Computed values

crystal; symmetry; method; result
ScVTe10; Amm2; PBE+D3(BJ); magnetic moment per atom 0.07 μB/atom
ordered Ga0.5Al0.5As0.5P0.5; I212121, No. 24; PBE; mean interatomic distance between arsenic and its 4 nearest neighbouring atoms 2.475 Å